Computed values

pristine NiAl (110) facet, surface Al atom (bonded to 6 Ni and 3 Al, and to Cl of the adsorbate; 0.1 Å above the adsorbate-free surface's top heavy atom; one of 4 alike) beside intact adsorbed SnCl4, at a coverage of 1.08/nm² / RPBE ΔSCF on r²SCAN+rVV10 geometries (remark: its lab check passed, but had no case like this; partly dissociated, with a bond stretched by over 18%; its calibration, in a metal, may not carry over; at best metastable, as a reacted form is lower) / Al 2p3/2 binding energy (referenced to the Fermi level, calibrated to one measured line) 72.80 eV
am-Al2O3 with a surface OH concentration of 7.2 per nm², surface Al atom (bonded to 5 O, and to N of the adsorbate; 1.9 Å below the adsorbate-free surface's top heavy atom) beside intact adsorbed HNMe2, at a coverage of 0.90/nm² / r²SCAN ΔSCF on r²SCAN+rVV10 geometries (remark: one small patch, and a learned potential made the glass; the surface is metastable, as it has a lower form; its calibration, in a metal, may not carry over) / Al 2p3/2 XPS binding energy referred to the vacuum level of the surface before adsorption and calibrated to a single measured peak 79.74 eV
O-covered Mo(110) (0.50 ML, threefold sites, 2×1), Al atom (bonded to 2 C and Cl, and to O of the surface) of intact adsorbed AlMe2Cl, at a coverage of 0.89/nm² / RPBE ΔSCF on r²SCAN+rVV10 geometries (remark: its lab check passed, but had no case like this; its calibration, in a metal, may not carry over; at best metastable, as a reacted form is lower) / Al 2p3/2 binding energy (referenced to the Fermi level, calibrated to one measured line) 73.45 eV
silicon (100) surface in the 2×1 reconstruction with one hydrogen atom bonded to each dimer atom, Al atom (bonded to H and 3 Cl) of intact adsorbed AlCl3, at a coverage of 0.85/nm² / r²SCAN ΔSCF on r²SCAN+rVV10 geometries (remark: its lab check passed, but had no case like this; its calibration, in a metal, may not carry over) / Al 2p3/2 XPS binding energy referred to the vacuum level of the surface before adsorption and calibrated to a single measured peak 79.86 eV